Calculated properties

With r2SCAN, we obtain for Ga4P2AsSb in Amm2, no. 38 (+1.5% uniaxial strain along [100]) a longest distance from Sb to its first shell of neighbours of 2.575 Å and a mean transverse strain of -0.319 %.
With r2SCAN, we obtain for In4B4As3Sb5 in Pmm2 (+0.75% uniaxial strain along [100]) a longest distance from Sb to its first shell of neighbours of 2.363 Å and a mean transverse strain of -0.217 %.
With PBE, we obtain for TaSbO5 in Cmcm (at 6 GPa) a longest distance from Sb to its first shell of neighbours of 1.920 Å and a change in volume of -8.380 %.
Calculations on dyscrasite (Ag3Sb) in Pmm2, no. 25 (-0.5% biaxial strain in the (001) plane) with PBEsol yield a longest distance from Sb to its first shell of neighbours of 3.137 Å and a strain normal to the (001) plane of 0.626 %.
Calculations on In3As2Sb in Imm2, no. 44 (-1% uniaxial strain along [100]) with PBE yield a longest distance from Sb to its first shell of neighbours of 2.861 Å and a mean transverse strain of 0.263 %.
Calculations on InGa2Al2Sb5 in Imm2, no. 44 with PBEsol yield a longest distance from Sb to its first shell of neighbours of 2.790 Å.
Calculations on InGaPSb in Pmm2, no. 25 (-2.4% biaxial strain in the (001) plane) with PBE yield a longest distance from Sb to its first shell of neighbours of 2.788 Å and a strain normal to the (001) plane of 2.182 %.
With PBE+D3(BJ), we obtain for Sb4Se3Te3 in Pmn21, no. 31 (+0.5% biaxial strain in the (010) plane) a longest distance from Sb to its first shell of neighbours of 3.516 Å and a strain normal to the (010) plane of -0.483 %.
Calculations on BiSbTe3 in Pmc21, no. 26 (-0.8% biaxial strain in the (001) plane) with PBE+D3(BJ) yield a longest distance from Sb to its first shell of neighbours of 3.228 Å and a strain normal to the (001) plane of 0.992 %.
Calculations on GeBiSbTe4 in C2/m (-1.6% biaxial strain in the (001) plane) with PBEsol yield a longest distance from Sb to its first shell of neighbours of 3.218 Å and a strain normal to the (001) plane of 2.058 %.
Calculations on Ta3Mn3Sb2 in Pmm2 (-2.4% biaxial strain in the (010) plane) with PBE yield a longest distance from Sb to its first shell of neighbours of 3.007 Å and a strain normal to the (010) plane of 1.617 %.
Calculations on BiSb3SeTe5 in Cm, no. 8 (-2.4% biaxial strain in the (100) plane) with PBE+D3(BJ) yield a longest distance from Sb to its first shell of neighbours of 3.193 Å and a strain normal to the (100) plane of 2.662 %.
With PBEsol, we obtain for KSbO3 in Pnma, no. 62 (+1.2% biaxial strain in the (100) plane) a longest distance from Sb to its first shell of neighbours of 2.019 Å and a strain normal to the (100) plane of -0.611 %.
With PBEsol, we obtain for LaSb2 in Cmce, no. 64 (+1.2% biaxial strain in the (001) plane) a longest distance from Sb to its first shell of neighbours of 3.446 Å and a strain normal to the (001) plane of -1.564 %.
Calculations on Al4SbPAs2 in Pm, no. 6 (-2% biaxial strain in the (001) plane) with PBEsol yield a longest distance from Sb to its first shell of neighbours of 2.607 Å and a strain normal to the (001) plane of 1.141 %.
Calculations on Ga4Sb3As in Cm, no. 8 (-1% biaxial strain in the (001) plane) with PBE yield a longest distance from Sb to its first shell of neighbours of 2.695 Å and a strain normal to the (001) plane of 0.698 %.
Calculations on Sb4As3I3 in C2/m, no. 12 (-1% biaxial strain in the (001) plane) with PBE+D3(BJ) yield a longest distance from Sb to its first shell of neighbours of 3.537 Å and a strain normal to the (001) plane of 1.281 %.
With PBEsol, we obtain for In2GaSb3 in Imm2, no. 44 (+1.6% uniaxial strain along [010]) a longest distance from Sb to its first shell of neighbours of 2.824 Å and a mean transverse strain of -0.432 %.
Calculations on beta-SbO2 in C2/c (-0.8% uniaxial strain along [001]) with PBEsol yield a longest distance from Sb to its first shell of neighbours of 2.204 Å and a mean transverse strain of 0.125 %.
Calculations on Sb4S3Se3 in Pm, no. 6 (+2.4% biaxial strain in the (001) plane) with PBE+D3(BJ) yield a longest distance from Sb to its first shell of neighbours of 3.345 Å and a strain normal to the (001) plane of -2.010 %.
Calculations on In4Ga2As3Sb3 in Amm2, no. 38 (at 4.5 GPa) with PBEsol yield a longest distance from Sb to its first shell of neighbours of 3.000 Å and a change in volume of -7.681 %.
With PBE, we obtain for BiSbO4 in Cmmm, no. 65 (+1.6% uniaxial strain along [001]) a longest distance from Sb to its first shell of neighbours of 2.116 Å and a mean transverse strain of -0.491 %.
With PBEsol, we obtain for Sb2O3 in Pccn, no. 56 (-0.5% biaxial strain in the (010) plane) a longest distance from Sb to its first shell of neighbours of 2.066 Å and a strain normal to the (010) plane of 0.037 %.
Calculations on SbSBr in Pnma, no. 62 (-2% biaxial strain in the (010) plane) with PBE+D3(BJ) yield a longest distance from Sb to its first shell of neighbours of 2.944 Å and a strain normal to the (010) plane of 1.046 %.